DFT results

AgInGeTe$_{4}$ (I$\bar{4}$, no. 82) | r²SCAN+rVV10 | elastic constant (C11): 47.3 GPa | elastic constant (C12): 26.4 GPa | elastic constant (C13): 25.3 GPa | elastic constant (C33): 45.0 GPa | elastic constant (C44): 22.1 GPa | elastic constant (C66): 26.8 GPa
BaYZn2 (P4/mmm) | r2SCAN | field gradient Vzz (Zn): -1.78 ×10²¹ V/m² | field gradient's asymmetry (Zn): 0.00 | quadrupole coupling size (Zn): 5.26 MHz | highest NQR line (Zn): 1.58 MHz
RbBa$_{2}$Mg$_{2}$F$_{9}$ (R3m, no. 160) | r2SCAN | distance to the next valence band: 0.00 eV
WCr$_{2}$Si$_{6}$ (C222, no. 21) | r2SCAN | cohesive energy with spin-orbit coupling: 4.94 eV/atom